compound & space group & system & theory & electron affinity [eV] \\
\hline
RbAuO(110) slab & I4/mmm & 20.9 Å film & GGA-PBEsol & 1.85 \\